Simulation summary

DFT-PBEsol run on FeCo2Ni2Pd3 (Pm) finished: average nearest-neighbor distance around Ni (CN = 12) = 2.587 Å, average nearest-neighbor distance around Pd (CN = 12) = 2.608 Å